Task: estimate the rev-vdW-DF2//r2SCAN+rVV10 result for the reaction O-H* + SiPh(OMe)3 → O-SiPh(OMe)2* + MeOH (first ligand exchange) on amorphous SiO2 with 4.1 OH per nm² (1.45 nm² cell) (remark: r2SCAN+rVV10 missed its lab check on barriers; one patch of a glass that a learned potential made).
Answer: activation energy from the adsorbed state 1.34 eV, ETS relative to separated reactants -0.04 eV, energy barrier of the reverse surface reaction, from adsorbed products 1.15 eV and overall reaction barrier, maximum energy rise from any state to a subsequent state, including product desorption 1.34 eV

Q: What does HSE06-D3(BJ)//r2SCAN+rVV10 give for the reaction AsH* → As* + H* (decomposition of an adsorbed fragment; the group's H moves to a surface Si atom that is three or more bonds from its site) bridging neighbouring atoms of two dimers in one row (Si and Si) on Si(001)-(2×1) with no spectator adsorbates around the reaction site (2.36 nm² cell) (remark: r2SCAN+rVV10 missed its lab check on barriers; the path was followed in a higher electronic state; the reference surface relaxed to a lower form)?
A: The Ea is 1.60 eV and the activation energy for the back reaction is 2.34 eV.